DFT results

[optB88-vdW//r²SCAN+rVV10] a-SiO2 with a surface OH coverage of 4.1 per nm², inhibitor layer of butanoic acid (bound by nPrCOOH + OH* → C4H7O2* + H2O), surface cell area 1.45 nm² (remark: r2SCAN+rVV10 missed its lab check on layers' densities and losses; one patch of a glass that a learned potential made; the slab has a lower form): full-layer coverage, until sites run out or further molecules gain over 0.7 eV less than the first = 3.4 molecules per nm²
[r²SCAN+rVV10] amorphous HfO2 with 6.7 OH per nm², inhibitor layer of benzenethiol (bound by PhSH + OH* → C6H5S* + H2O), 1.19 nm² cell (remark: this method missed its lab check on layers' densities and losses; one patch of a glass that a learned potential made; the full layer is unfavourable at 200 °C and 100 Pa): full-layer coverage, until sites run out or further molecules gain over 0.7 eV less than the first = 4.2 molecules per nm²
[optB88-vdW//r²SCAN+rVV10] clean W(110), inhibitor layer of butanal (bound by butanal → C4H7O* + ½ H2), surface cell area 1.48 nm² (remark: r2SCAN+rVV10 missed its lab check on layers' densities and losses): full-layer coverage, until sites run out or further molecules gain over 2.0 eV less than the first = 4.7 molecules per nm²
[HSE06-D3(BJ)//r²SCAN+rVV10] a-Al2O3 with a surface OH coverage of 7.2 per nm², inhibitor layer of pyrrole (bound by pyrrole + OH* → C4H4N* + H2O), surface cell area 1.11 nm² (remark: r2SCAN+rVV10 missed its lab check on layers' densities and losses; one patch of a glass that a learned potential made; sensitive to the site; the slab has a lower form; this layer may not form): full-layer coverage, until sites run out or further molecules gain over 0.6 eV less than the first = 2.7 molecules per nm²